bare Pnma-NiSi(010) (shortest cell edge along b), surface Ni atom (bonded to 4 Si, and to Si of the adsorbate; level with the adsorbate-free surface's top heavy atom) beside reacted Si2Cl6 (split into Cl4Si2 (on Ni and Si) and 2 × Cl (on Si)), coverage 0.89 per nm²; r²SCAN ΔSCF on r²SCAN+rVV10 geometries (remark: its lab check passed, but had no case like this; the thin slab distorts; the surface is metastable, as it has a lower form; its calibration, in a metal, may not carry over; other products may be lower); E_B(Ni 2p3/2) (E_F = 0, calibrated to one experimental line): 853.72 eV
NiAl(110) (clean surface), surface Ni atom (bonded to H, 6 Al and 4 Ni; 0.2 Å below the adsorbate-free surface's top heavy atom; one of 2 alike) beside reacted HBr (split into Br (on Al and Ni) and H (on Ni)), coverage 1.08 per nm²; RPBE ΔSCF on r²SCAN+rVV10 geometries (remark: its lab check passed, but had no case like this; other products may be lower); E_B(Ni 2p3/2) (E_F = 0, calibrated to one experimental line): 852.77 eV; nickel 2p3/2 core-electron binding energy shift (ΔCEBE) from the same level in the substrate: -0.11 eV